Calculated properties

* diamond-cubic Ge [Fd-3m], interstitial Cr, at the measured lattice, charge +1, spin 5/2, about Td symmetry, nucleus: Ge with 4 Ge at 2.45 Å, 4.71 Å from the atom with the most spin, mean of 12 alike: r2SCAN on HSE06 geometries (remark: the isotropic part lacks core polarization) isotropic ⁷³Ge hyperfine constant -1.80 MHz, ⁷³Ge anisotropic hf coupling A_aniso (A∥ = A_iso + 2A_aniso) -0.06 MHz